DFT results

We ran r2SCAN on a (12-32)-oriented BaCO<sub>3</sub> surface (No. 160) and found that its surface energy per unit area is 0.6 J/m^2.

When a (0001)-oriented BaMg<sub>2</sub>N<sub>2</sub> surface (No. 164) is calculated with r2SCAN, the surface energy per unit area is 0.7 J/m^2.

We ran r2SCAN+U on a (110)-oriented inverse spinel NiFe<sub>2</sub>O<sub>4</sub> surface (No. 74) and found that its surface energy per unit area is 1.5 J/m^2.

When a (110)-oriented Sc<sub>2</sub>OsAu surface (No. 225) is calculated with r2SCAN+rVV10, the surface energy per unit area is 1.8 J/m^2.